{"compound": "silicon(II) sulfide", "space_group": "Cmc21", "method": "vdW-DF3-opt2", "volume [Å³ per atom]": 21.9}